Simulation summary

* KLaZrNbO6 (space group F-43m), at 10 GPa: SCAN N(E) within ~0.2 eV of EF 0.229 states/eV per atom